DFT results

According to DFT (PBEsol), Au substituting for Zn in ZrZnInAl (Pmmm) (1 in 8) has a substitutional energy of -0.5 eV. According to MACE-MPA-0 (machine-learned potential), beryllium incorporated on the aluminum sublattice (BeAl) (site 3 of 3) in tetragonal Al6As5Sb (P-4m2) (sublattice concentration 1/12) has a substitutional energy of 0.6 eV. At the rVV10 level, phosphorus incorporated on the oxygen sublattice (PO) (site 3 of 3) in triclinic Te2O3F2 (P-1) (sublattice concentration 1/12) shows a substitutional energy of 4.4 eV. According to r2SCAN meta-GGA, S substituting for P in Ca2Ni4PAs3 (P-4m2) (1 in 4) has a substitutional energy of 0.0 eV. According to HSE06 hybrid DFT, phosphorus incorporated on the arsenic sublattice (PAs) in triclinic ordered InAs0.25Sb0.75 (P-1) (sublattice concentration 1/4) has a substitutional energy of 0.2 eV. According to r2SCAN+SOC, Si substituting for In (site 7 of 7) in In7P2As4Sb (Cm) (1 in 21) (remark: doubtful: it includes the strain energy of another functional's geometry) has a substitutional energy of 1.5 eV. At the r2SCAN+rVV10 level, cobalt incorporated on the zirconium sublattice (CoZr) in tetragonal barium zirconium oxide (I4/mcm) (sublattice concentration 1/6) (remark: doubtful: it includes the strain energy of another functional's geometry) shows a substitutional energy of 9.4 eV. According to SevenNet-0 (machine-learned potential), F substituting for O (site 1 of 2) in Ba2Ir3O9 (I23) (1 in 18) has a substitutional energy of -1.1 eV. At the r2SCAN meta-GGA level, palladium incorporated on the nickel sublattice (PdNi) in orthorhombic Ir2NiCu2Al3 (Cmm2) (sublattice concentration 1/4) shows a substitutional energy of -0.2 eV. According to MACE-MPA-0 (machine-learned potential), Ge substituting for Ti in D019 Ti3In (P63/mmc) (1 in 18) has a substitutional energy of -0.5 eV. At the SevenNet-0 (machine-learned potential) level, oxygen incorporated on the nitrogen sublattice (ON) (site 2 of 3) in monoclinic In6N3PAs2 (Cm) (sublattice concentration 1/9) shows a substitutional energy of -2.6 eV. According to r2SCAN meta-GGA, zinc incorporated on the cadmium sublattice (ZnCd) (site 2 of 3) in rhombohedral ScCd3InO6 (R3m) (sublattice concentration 1/12) has a substitutional energy of -0.9 eV. According to PET-MAD-S 1.6 (machine-learned potential), bismuth incorporated on the lead sublattice (BiPb) (site 1 of 4) in monoclinic Pb7Se5Te2 (C2/m) (sublattice concentration 1/21) has a substitutional energy of 1.0 eV. At the r2SCAN meta-GGA level, lead incorporated on the gallium sublattice (PbGa) in trigonal Rh2Ga2Ge (P-3m1) (sublattice concentration 1/12) shows a substitutional energy of 1.0 eV. At the MACE-MPA-0 (machine-learned potential) level, scandium incorporated on the zirconium sublattice (ScZr) (site 3 of 3) in trigonal Zr3SSe3Te2 (P3m1) (sublattice concentration 1/12) (remark: doubtful: it includes the strain energy of another functional's geometry) shows a substitutional energy of 0.0 eV. At the DFT (PBEsol) level, zinc incorporated on the nickel sublattice (ZnNi) in cubic MgScNi4 (F-43m) (sublattice concentration 1/16) shows a substitutional energy of 0.0 eV. According to r2SCAN+D3(BJ), zinc incorporated on the hafnium sublattice (ZnHf) (10-fold site) in tetragonal Hf3Te2 (I4/mmm) (sublattice concentration 1/15) has a substitutional energy of 1.2 eV. At the mBEEF level, aluminum incorporated on the lithium sublattice (AlLi) in tetragonal LiNi2P2 (I4/mmm) (sublattice concentration 1/5) (remark: doubtful: it includes the strain energy of another functional's geometry) shows a substitutional energy of 1.5 eV. At the HSE06 hybrid DFT level, sulfur incorporated on the antimony sublattice (SSb) (next to 2 Ga and 2 In) in monoclinic ordered In0.2Ga0.8P0.4Sb0.6 (Cm) (sublattice concentration 1/9) shows a substitutional energy of -0.1 eV. At the vdW-DF3-opt1 level, gold incorporated on the titanium sublattice (AuTi) (15-fold site) in hexagonal Ti5Ge3 (P63/mcm) (sublattice concentration 1/20) (remark: doubtful: it includes the strain energy of another functional's geometry) shows a substitutional energy of 1.3 eV. At the PET-OMat-S (machine-learned potential) level, mercury incorporated on the indium sublattice (HgIn) in Bi2Te3-type indium sesquitelluride (sublattice concentration 1/14) (remark: doubtful: it includes the strain energy of another functional's geometry) shows a substitutional energy of 0.9 eV. At the HSE06 hybrid DFT level, aluminum incorporated on the silver sublattice (AlAg) in chalcopyrite silver gallium ditelluride (sublattice concentration 1/8) (remark: doubtful: it includes the strain energy of another functional's geometry) shows a substitutional energy of 1.7 eV. According to MS1, Si substituting for Sb in Hf2CSb (R-3m) (1 in 7) has a substitutional energy of 0.4 eV. At the DFT (PBEsol) level, silver incorporated on the copper sublattice (AgCu) (site 1 of 2) in orthorhombic Sr2Cu3O5 (Cmmm) (sublattice concentration 1/12) shows a substitutional energy of 1.0 eV. At the HSE06 hybrid DFT level, nitrogen incorporated on the oxygen sublattice (NO) in rhombohedral lanthanum titanium trioxide (R-3c) (sublattice concentration 1/18) shows a substitutional energy of 1.8 eV. At the TM level, selenium at a substitutional site (SeSn) in alpha-elemental tin (sublattice concentration 1/32) (remark: doubtful: it includes the strain energy of another functional's geometry) shows a substitutional energy of 0.6 eV. According to r2SCAN+rVV10, manganese incorporated on the iron sublattice (MnFe) in CuAl2-type iron digermanide (sublattice concentration 1/8) (remark: doubtful: it includes the strain energy of another functional's geometry) has a substitutional energy of -0.2 eV. According to N12, lithium incorporated on the zinc sublattice (LiZn) (site 4 of 5) in orthorhombic ordered ZnS0.625Se0.375 (Pmm2) (sublattice concentration 1/16) (remark: doubtful: it includes the strain energy of another functional's geometry) has a substitutional energy of 0.6 eV. At the r2SCAN+rVV10 level, phosphorus incorporated on the selenium sublattice (PSe) (next to 3 Cd and 1 Zn) in monoclinic ordered Cd0.375Zn0.625S0.625Se0.375 (Pm) (sublattice concentration 1/6) shows a substitutional energy of 2.0 eV. At the DFT-LDA level, Sb substituting for Si (site 2 of 2) in Pt4Ni2GeSi2 (Pm) (1 in 8) (remark: doubtful: it includes the strain energy of another functional's geometry) shows a substitutional energy of 2.4 eV. At the r2SCAN meta-GGA level, aluminum incorporated on the silicon sublattice (AlSi) in orthorhombic HfWSi (Pnma) (sublattice concentration 1/8) shows a substitutional energy of 1.0 eV. At the PET-MAD-S 1.6 (machine-learned potential) level, In substituting for Au (5-fold site) in La2Au3AgSi4 (P-4m2) (1 in 12) shows a substitutional energy of 1.4 eV.